Calculated properties

Within r2SCAN+rVV10, Rb2FeI4 (P21/m) is found to have a maximum local magnetic moment of 3.41 μ_B, a spontaneous magnetization of 0.00 T and an energy by which FM order is favored over the best competing order of -4 meV per magnetic atom.